Calculated properties

With PBEsol on HSE06 geometries, we obtain for a Si vacancy (charge -1; spin moment 1 μB; 7.7 Å into the Si from the interface; nearest its centre are Si at 1.2 Å, Si at 2.1 Å and Si at 2.1 Å) in a stack of SiO2-covered Si(001) strained by 1.5% in biaxial compression (remark: atoms' shifts narrowly missed their lab check; one small model of the interface) an initial-state Si 2p binding-energy shift caused by the defect (one atom 4.3 Å from the defect's centre) of -0.28 eV. Calculations on a Ga vacancy with added H (charge 0; 1.3 Å into the amorphous InGaZnO4 from the interface; nearest its centre are O at 0.9 Å, H at 1.1 Å and In at 1.6 Å) in a stack of amorphous SiO2 on amorphous InGaZnO4 (model 2) with PBEsol on HSE06 geometries (remark: atoms' shifts narrowly missed their lab check; one small model of the interface; includes a wider rearrangement of the stack; atoms move off their sites) yield an initial-state Si 2p binding-energy shift caused by the defect (one atom 3.4 Å from the defect's centre) of -0.13 eV, an initial-state O 1s binding-energy shift caused by the defect (one atom 3.5 Å from the defect's centre) of 0.68 eV, an initial-state O 1s binding-energy shift caused by the defect (one atom 3.7 Å from the defect's centre) of -1.48 eV, an initial-state O 1s binding-energy shift caused by the defect (one atom 3.8 Å from the defect's centre, the lower in value of 2 sorts there) of -1.69 eV, an initial-state O 1s binding-energy shift caused by the defect (one atom 3.8 Å from the defect's centre, the higher in value of 2 sorts there) of 0.25 eV and an initial-state Zn 2p binding-energy shift caused by the defect (one atom 4.1 Å from the defect's centre) of 0.31 eV. With PBEsol on HSE06 geometries, we obtain for interstitial H (charge -1; 7.5 Å into the Si0.5Ge0.5 from the interface; nearest its centre are H at 0.0 Å, Si at 1.6 Å and Si at 2.3 Å) in a stack of fully strained Si0.5Ge0.5 epilayer on (001)-oriented silicon (remark: atoms' shifts narrowly missed their lab check; one small model of the interface) an initial-state Si 2p binding-energy shift caused by the defect (one atom 2.7 Å from the defect's centre) of -0.33 eV, an initial-state Ge 2p binding-energy shift caused by the defect (one atom 2.8 Å from the defect's centre) of -0.22 eV, an initial-state Si 2p binding-energy shift caused by the defect (one atom 2.8 Å from the defect's centre) of -0.19 eV, an initial-state Si 2p binding-energy shift caused by the defect (one atom 3.0 Å from the defect's centre) of -0.17 eV, an initial-state Ge 2p binding-energy shift caused by the defect (one atom 4.2 Å from the defect's centre) of -0.55 eV and an initial-state Ge 2p binding-energy shift caused by the defect (mean over 2 atoms 4.4 Å from the defect's centre) of -0.17 eV. With PBEsol on HSE06 geometries, we obtain for an O vacancy (charge +2; 2.5 Å into the amorphous SiO2 from the interface at the Ga face (0001) of GaN; nearest its centre are Si at 2.1 Å, O at 2.3 Å and O at 2.4 Å) in a stack of SiO2/GaN stack with interfaces on the polar GaN faces (remark: atoms' shifts narrowly missed their lab check; one small model of the interface; a bond of the stack has broken; this charge may be bound only by the small cell) an initial-state Si 2p binding-energy shift caused by the defect (one atom 2.1 Å from the defect's centre) of 2.55 eV, an initial-state O 1s binding-energy shift caused by the defect (one atom 2.3 Å from the defect's centre) of 1.02 eV, an initial-state O 1s binding-energy shift caused by the defect (one atom 2.4 Å from the defect's centre) of 2.29 eV, an initial-state O 1s binding-energy shift caused by the defect (one atom 2.6 Å from the defect's centre, the lower in value of 2 sorts there) of 0.98 eV, an initial-state O 1s binding-energy shift caused by the defect (one atom 2.6 Å from the defect's centre, the higher in value of 2 sorts there) of 2.29 eV and an initial-state Si 2p binding-energy shift caused by the defect (one atom 2.6 Å from the defect's centre) of 0.46 eV. Calculations on interstitial H (charge +1; 0.9 Å into the Si from the Si/SiO2 interface at the channel's upper face; nearest its centre are H at 0.0 Å, Si at 1.6 Å and Si at 1.6 Å) in a stack of ZrO2/SiO2 on Si(001) with PBEsol on HSE06 geometries (remark: atoms' shifts narrowly missed their lab check; one small model of the interface) yield an initial-state Si 2p binding-energy shift caused by the defect (one atom 3.2 Å from the defect's centre, the higher in value of 2 sorts there) of 0.53 eV, an initial-state Si 2p binding-energy shift caused by the defect (one atom 3.4 Å from the defect's centre) of 0.39 eV, an initial-state O 1s binding-energy shift caused by the defect (one atom 3.6 Å from the defect's centre) of 0.34 eV, an initial-state O 1s binding-energy shift caused by the defect (one atom 3.8 Å from the defect's centre) of 0.30 eV, an initial-state Si 2p binding-energy shift caused by the defect (one atom 3.9 Å from the defect's centre) of 0.42 eV and an initial-state Si 2p binding-energy shift caused by the defect (one atom 4.0 Å from the defect's centre, the lower in value of 2 sorts there) of 0.26 eV. Calculations on a Si dangling bond (backed by two N and one O) (charge +1; 3.6 Å into the amorphous Si2N2O from the interface; nearest its centre are Si at 0.0 Å, N at 1.6 Å and O at 1.7 Å) in a stack of Si2N2O on (001)-oriented Si with PBEsol on HSE06 geometries (remark: atoms' shifts narrowly missed their lab check; one small model of the interface) yield an initial-state Si 2p binding-energy shift caused by the defect (one atom 3.1 Å from the defect's centre, the lower in value of 2 sorts there) of 0.38 eV, an initial-state Si 2p binding-energy shift caused by the defect (one atom 3.1 Å from the defect's centre, the higher in value of 2 sorts there) of 0.89 eV, an initial-state O 1s binding-energy shift caused by the defect (one atom 3.4 Å from the defect's centre) of 0.45 eV and an initial-state O 1s binding-energy shift caused by the defect (one atom 3.7 Å from the defect's centre) of 0.40 eV. Calculations on interstitial H (charge +1; 7.3 Å into the 4H-SiC from the interface; nearest its centre are H at 0.0 Å, C at 1.1 Å and Si at 1.9 Å) in a stack of nitrided 4H-SiC(11-20)/SiO2 stack with PBEsol on HSE06 geometries (remark: atoms' shifts narrowly missed their lab check; one small model of the interface) yield an initial-state Si 2p binding-energy shift caused by the defect (one atom 2.5 Å from the defect's centre) of 0.46 eV, an initial-state Si 2p binding-energy shift caused by the defect (mean over 2 atoms 2.8 Å from the defect's centre) of 0.40 eV, an initial-state C 1s binding-energy shift caused by the defect (one atom 2.8 Å from the defect's centre) of 0.43 eV, an initial-state C 1s binding-energy shift caused by the defect (one atom 2.9 Å from the defect's centre) of 0.42 eV, an initial-state Si 2p binding-energy shift caused by the defect (one atom 3.0 Å from the defect's centre) of 0.97 eV and an initial-state C 1s binding-energy shift caused by the defect (mean over 2 atoms 3.1 Å from the defect's centre) of 0.49 eV. With PBEsol on HSE06 geometries, we obtain for interstitial H (charge -1; 1.3 Å into the amorphous SiO2 from the Si0.75Ge0.25/SiO2 interface at the channel's lower face; nearest its centre are H at 0.0 Å, Si at 1.5 Å and H at 2.3 Å) in a stack of HfO2/SiO2 on Si0.75Ge0.25(001) strained to Si (remark: atoms' shifts narrowly missed their lab check; one small model of the interface; the alloy is an ordered stand-in) an initial-state Si 2p binding-energy shift caused by the defect (one atom 3.8 Å from the defect's centre, the lower in value of 2 sorts there) of -0.04 eV, an initial-state Si 2p binding-energy shift caused by the defect (one atom 3.8 Å from the defect's centre, the higher in value of 2 sorts there) of 0.02 eV and an initial-state O 1s binding-energy shift caused by the defect (one atom 3.9 Å from the defect's centre) of -0.06 eV.